* amorphous indium gallium oxide with an atomic In:Ga ratio of 3:1, O atom (neighbours Ga at 1.90 Å (which has 4 O), Ga at 1.96 Å (6 O), In at 2.08 Å (5 O)), undefected host, quenched structure no. 7, broadening width 1 eV, energies corrected to reproduce the experimental peak in ZnO: r2SCAN with a full core hole (remark: such values missed their lab check; a learned potential made the glass) O K-edge XANES onset energy at σ = 0.25 Mb 531.44 eV, O K-edge XAS intensity-weighted average energy (IWAE, 528–548 eV) 538.55 eV, energy position of peak 1 of 2 in the O K-edge X-ray absorption near-edge structure 534.8 eV, hν at the 2nd of 2 O K-edge absorption maxima 539.2 eV
* the second intermediate in the aqueous cleavage of the Sn-O bond of Sn(OH)3-OZn(OH)(H2O)2 (a cluster model of an oxide of In, Ga, Zn or Sn, such as IGZO or ITO) by HF with H3O⁺, 3 further explicit waters, etchant at 1 mol/L, its parts already together, a path on which the metal first binds the new group; at this point: with the bond whole and a new group other than water on the metal: B3LYP-D4/C-PCM bond angle between the newly attached and departing groups 79 degrees
* Er-doped polar orthorhombic Hf0.5Zr0.5O2 (Pca2₁) with Er on 6.25% of cation sites and charge-compensating vacancies on 1.56% of O sites, film orientation (111), biaxial strain -2%, one Hf15Zr15Er2O63 SQS, switching path: uniform, polar ↔ spacer layer swap: PBEsol (remark: not checked against measurements) ferroelectric switching barrier 42.3 meV per formula unit, ΔE(reversed − initial), same dopant site occupancy 19.0 meV per formula unit, Ps = ΔP/2 along the c axis 53.3 μC/cm²
* monoclinic ZrO2 (P21/c), F on O's site next to Ti on Zr's site, charge 0, spin 1/2, on the O site with 3 Zr at a mean 2.09 Å, about C1 symmetry, nucleus: Zr with 7 O at 2.06 to 2.29 Å, 3.38 Å from the atom with the most spin: HSE06 (remark: not checked against measurements) ⁹¹Zr nuclear quadrupole coupling constant (NQCC) -21.0 MHz, quadrupole asymmetry parameter 0.38
* CH3CH(CH3)OH* → CH3CH(CH3)O* + H* on Rh(111) precovered with 9.9 F/nm², lateral cell area: 1.01 nm²: RPBE//rev-vdW-DF2 (remark: any barrier to entering the layer is left out) TS energy vs. gas-phase reactant 1.43 eV
* CH3 adsorbed on the PF3-precovered Si-terminated CoSi2(111) surface (1.8 PF3/nm²), lateral cell area: 1.12 nm²: optB88-vdW//rev-vdW-DF2 (remark: the same calculation in rev-vdW-DF2 missed its lab check on clean surfaces) adsorption energy E_ads (negative = bound) -2.31 eV, change in adsorption energy relative to the clean surface (positive = weaker binding) 0.01 eV
* InAs (F-43m) with Pb on 3.12% of the In sites (5.6×10²⁰ cm⁻³), periodic array of neutral dopants, at the undoped r2SCAN+rVV10 lattice, no spin-orbit coupling: TASK on r2SCAN geometries (remark: not checked against measurements; its carriers are neither clearly free nor bound) ΔEV on doping (host-core aligned) -0.009 eV, fraction of spectral weight preserved at the valence band edge 100 %, fraction of the valence band edge state on lead 0.7 %, minority-spin VBM minus majority-spin VBM 0.021 eV
* HfF4(-111), reaction Hf* + 4 F* + 4 HCl(g) → Hf vacancy + HfCl4(g) + 4 HF(g) at a top Hf atom (originally bonded to 6 F), 1.78 nm² cell: r2SCAN+rVV10 (remark: this method missed its lab check on which materials etch) overall energy of reaction per atom etched 3.72 eV
* reaction Ru(C6H6)* → Ru(cyclo[CCHCHCHCHCH])* + H* on Ru/Si-terminated CsCl-type RuSi(110) precovered with 14.4 Si per nm², lateral cell area: 0.97 nm²: rev-vdW-DF2 (remark: this method missed its lab check on clean surfaces' barriers; the surface itself rearranges; the barrier may be too low, as DFT didn't follow the whole path) ETS − EIS, with the adsorbed reactant as initial state 1.79 eV, Ea,rev (from separately adsorbed products) 1.40 eV
* α-quartz silicon dioxide (No. 154), defect pair of F incorporated on the O sublattice and an O vacancy, total magnetic moment 0 μB for q = +3 and 1 μB for q = +2, metastable configuration at q = +3: HSE06 (remark: one charge is never the lowest (negative U); the pair isn't bound at some charges; an unsure charge correction; other motions may carry the capture; the carrier changes its orbital on the way; one vibration describes it poorly; such barriers missed their lab check, and real ones can be far lower) ΔEb for e⁻ capture (Marcus), initial charge state +3 1.43 eV
* non-crystalline Al3O3N, reaction Al-O + H2 → Al-H + H-O of one molecule with one Al-O bond, one site chosen for a low TS energy: bond length 1.74 Å, Al under attack bound to 3 O and 1 N, departing O bound to 3 Al at 117° and 126° from the bond: rev-vdW-DF2 on r2SCAN+rVV10 geometries (remark: the same calculation in r2SCAN+rVV10 missed its lab check on reaction energies; a learned potential made the glass; other bonds change too; the search is unsure in glasses with a metal; the attacked bond doesn't fully break) reaction energy relative to the gas-phase molecule and the pristine glass (negative = exothermic) 1.14 eV
* InF3(01-12), ligand transfer F* + AlCl(CH3)2 → CH3* + AlFCl(CH3), which hands CH3 to a top In atom (originally bonded to 6 F; already with 2 CH3 in place of as many F), A = 1.17 nm² per surface cell: r2SCAN+rVV10 (remark: other bonds change too) r(C-In) at the TS, bond formed 2.17 angstrom, r(Al-F) at the TS, bond formed 1.71 angstrom, aluminum-carbon distance in the transition-state geometry, for the bond that breaks 2.88 angstrom, F-In distance at the transition state, a bond that the reaction breaks, shorter of two 2.29 angstrom, F–In distance at the saddle point, longer of two bonds broken by the reaction 3.67 angstrom, lower limit of the imaginary vibrational frequency at the transition state 60 cm^-1
* volume diffusion of fluorine in copper: PBEsol (remark: the same calculation in r2SCAN missed its lab check) total activation energy for diffusion 1.21 eV
* dissociation of adsorbed PH2 into adsorbed PH and H on the Al/Ru-terminated RuAl(110) surface: harmonic transition-state theory on RPBE//rev-vdW-DF2 (remark: the saddle is mainly another motion than the bond's breaking) lg(k_fwd/s⁻¹) at 200 °C 8.8, lg(k_fwd/s⁻¹) at 300 °C 9.6, lg(k_fwd/s⁻¹) at 400 °C 10.1, log10 of the backward rate constant in site⁻¹ s⁻¹ at 300 °C and unit coverages 6.5
* gas-phase ion-pair formation e⁻ + SeH(SMe) → SeH⁻ + SMe⁺ (rearranged) + e⁻: B2GP-PLYP-D3(BJ)//ωB97X-D3(BJ) (remark: not checked against measurements) 0 K thermochemical threshold energy 8.12 eV
* the Σ3 (111)[1-10] symmetric tilt grain boundary in CsCl-type RhAl, pulled along its normal at 0 K with the lateral lattice held, 28-site bicrystal 4.2 Å across at its narrowest with boundaries 12 Å apart, 450 eV cutoff, strain counted from the clean bicrystal's length, tension positive: RPBE (remark: not fully relaxed) normal stress σn (ε = 15%) 9.1 GPa, normal stress σn (ε = 18%) 8.6 GPa